Computed values

Fr5HF4 in I4/m, no. 87 by PET-MAD-S 1.6 (machine-learned potential) (remark: without LO-TO splitting) -> highest-frequency Γ mode without LO–TO splitting 317 cm^-1
Sc4Rh2CoPd in R-3m, no. 166 by PET-OMat-S (machine-learned potential) (remark: without LO-TO splitting) -> highest-frequency Γ mode without LO–TO splitting 259 cm^-1
La3RhPt2In3 in P-62m, no. 189 by DFT (PBEsol) (remark: without LO-TO splitting) -> highest-frequency Γ mode without LO–TO splitting 175 cm^-1
Zr3NbPd2 in P4/mmm, no. 123 by DFT (PBEsol) (remark: without LO-TO splitting) -> highest-frequency Γ mode without LO–TO splitting 213 cm^-1